{"compound": "ZrSO", "space_group": "Pnma", "method": "PET-MAD-S 1.6+D3(BJ) (machine-learned potential)", "remark": "without LO-TO splitting", "highest-frequency Γ mode without LO–TO splitting [cm^-1]": 594}
{"compound": "In5GaNAs5", "space_group": "Cm", "method": "PET-OMat-S (machine-learned potential)", "remark": "without LO-TO splitting", "highest-frequency Γ mode without LO–TO splitting [cm^-1]": 484}